Simulation summary

According to B3LYP-D4/C-PCM with no outer waters, the monoanion [Hf(C6H5O7)(OH)2(H2O)2]⁻ in water solution (capped octahedral, singlet, ligand bound by 1 alcohol O and 2 carboxyl O, protonated at carboxyl O; ligand, in any protonation state: citrate) has a bond length from Hf to the ligand's alcohol O of 2.118 Å, a minimum Hf–O_carboxyl bond distance of 2.155 Å, a longest Hf–O(carboxyl) bond length of 2.237 Å, a Hf–OH bond length of 2.042 Å and a Hf–O(water) bond distance of 2.348 Å.